Computed values

According to r2SCAN, the (100) facet of Na2KP (No. 59) (film 19.6 angstroms in thickness) has an ionization potential of 3.24 eV.
At the LDA level, an O atom occupying a N lattice site (site 2 of 5) in Ti4Hf3C2N5 (No. 160) (20% O substitution) (remark: doubtful: the average over energy may be far from the value at the Fermi level itself, and can even change the other way) shows a density of states within about 0.4 eV of the Fermi level of 0.366 states/eV per atom.
According to PBEsol, a Mn atom occupying a Cu lattice site in Al2CuO4 (No. 141) (1 in every 4 substituted) has a lattice constant a of 5.730 Å, a lattice constant c of 8.079 Å, a mean distance from the doped site to its 4 nearest neighbours of 1.928 Å and a change in volume per atom of 0.611 %.
According to r2SCAN, the neutral O vacancy in CuSr2O2ClI (No. 107) (35-atom simulation cell) has a largest shift of a host atom of 0.180 Å.
According to PET-OMat-S (machine-learned potential), TlKTe2 (No. 140) has a volume of 37.1 Å³ per atom.
At the r2SCAN level, InNi3Y2Ge4 (No. 115) shows a volume of 17.1 Å³ per atom.
At the SevenNet-l3i5 (machine-learned potential) level, Pt2CoFe (No. 139) shows a shear modulus (Hill average) of 83.51 GPa, a Young's modulus (Hill average) of 223.0 GPa, an elastic constant C11 of 282.2 GPa, an elastic constant C12 of 197.2 GPa, an elastic constant C13 of 186.4 GPa and an elastic constant C33 of 325.5 GPa.
At the SOGGA11 level, Ga2Pt5Y (No. 69) shows a density of states within about 0.4 eV of the Fermi level of 0.250 states/eV per atom.
At the PBEsol level, a neutral C interstitial in Au3In4Sn2 (I-4m2) (45-atom cell) shows a density of states within about 0.4 eV of the Fermi level of 0.355 states/eV per atom.
According to SG4, the (010) facet of Ga5Ge (No. 65) (film 17.9 angstroms in thickness) has a density of states within about 0.2 eV of the Fermi level of 0.401 states/eV per atom.
At the PBEsol level, Cr2V5Ti (No. 139) shows a density of states within about 0.4 eV of the Fermi level of 1.452 states/eV per atom.
At the r²SCAN+D3(BJ)-ATM level, the (11-20) facet of AlYCO (No. 166) (film 8.6 angstroms in thickness) shows an electron affinity of 2.30 eV.
At the PBEsol level, the (110) surface of DyPtSb (F-43m) (4.6 Å film) shows a work function of 3.47 eV.
According to r2SCAN, a Co atom occupying a Cr lattice site in CrMoC2 (No. 194) (25% Co substitution) has a density of states within about 0.4 eV of the Fermi level of 0.556 states/eV per atom.
At the r2SCAN level, Se substituting for O (4-fold site) in T′-La2CuO4 (I4/mmm) (1 in 20) shows a lattice constant a of 4.050 Å, a lattice constant c of 12.76 Å, a mean distance from the doped site to its 4 nearest neighbours of 2.743 Å and a change in volume per atom of 4.099 %.
At the BEEF-vdW level, ScZrN2 (R-3m) shows a density of states within about 0.2 eV of the Fermi level of 0.253 states/eV per atom and a mean Fermi velocity of 7.820 10⁵ m/s.
According to r2SCAN, a P atom occupying a S lattice site in AlCu3S4 (No. 121) (1 in every 16 substituted) has a lattice constant a of 5.216 Å, a lattice constant c of 10.54 Å, a mean distance from the doped site to its 4 nearest neighbours of 2.272 Å and a change in volume per atom of 0.076 %.
At the r2SCAN level, a Sn atom occupying an As lattice site (4-fold site) in Ni4Ca2PAs3 (No. 21) (1 in every 9 substituted) shows a lattice constant a of 5.760 Å, a lattice constant b of 5.795 Å, a lattice constant c of 9.574 Å, a mean distance from the doped site to its 4 nearest neighbours of 2.439 Å and a change in volume per atom of 1.534 %.
According to HISS, the (001) surface of Rb (I4/mmm) (5.3 Å film) (remark: doubtful) has a density of states within about 0.2 eV of the Fermi level of 1.194 states/eV per atom.
At the HISS level, the (11-20) surface of Nb4NiInC2 (P-6m2) (4.7 Å film) (remark: doubtful) shows a density of states within about 0.2 eV of the Fermi level of 0.308 states/eV per atom.
At the PBEsol level, a (0001)-oriented film of Ni3Nb (thickness ≈ 13 Å, Ta substituted for the outermost Nb) shows a work function of 5.08 eV.
At the PBEsol level, the (111) facet of L12-ordered Pt3Cr (film 8.9 angstroms in thickness) shows a work function of 5.45 eV.
At the r2SCAN level, Rh2MgSi (No. 225) shows a density of states within about 0.4 eV of the Fermi level of 0.343 states/eV per atom.
At the PBEsol level, ZnHgS2 (No. 31) shows a bulk modulus of 68 GPa.
According to PBEsol, Pd2LaCaAs2 (No. 164) (remark: without LO-TO splitting) has a top optical phonon of 232 cm⁻¹.
According to PBEsol, ZrAuInTe3 (No. 11) has a lattice constant a of 8.647 Å, a lattice constant b of 4.065 Å, a lattice constant c of 9.968 Å, a density of 7.889 g/cm³, a mean distance to the nearest neighbour of 2.878 Å and a β of the conventional cell of 109.2 °.
At the vdW-DF-cx level, neutral antisite Fe on the Mn sublattice in FeCr3Mn2O8 (No. 166) (28-atom simulation cell) (remark: doubtful: the moment doesn't fit the electron count, so bands are partly filled on this k-mesh) shows a net spin moment of the cell of 7.352 μB and a largest spin moment on one atom of 4.272 μB.
According to HSE06, the (001) surface of Ti3CoSi2 (Pnnm) (11.2 Å film) has a density of states within about 0.2 eV of the Fermi level of 0.625 states/eV per atom.
At the optPBE-vdW level, Fe7Ta6 μ phase shows a density of states within about 0.4 eV of the Fermi level of 1.109 states/eV per atom, a spin polarisation near the Fermi level of -8.12 % and a largest spin moment on one atom of 1.452 μB.
At the HSE06 level, a Te atom occupying a Sb lattice site in InCa3NSb2 (No. 71) (1 in every 10 substituted) shows a density of states within about 0.4 eV of the Fermi level of 0.089 states/eV per atom.
At the PBEsol level, neutral interstitial Nb in NbNiGe2 (No. 129) (32-atom simulation cell) shows a largest shift of a host atom of 0.615 Å.
At the r2SCAN level, the (11-20) surface of NaFeO6I (P312) (5.0 Å film) shows a surface energy of 0.89 J/m².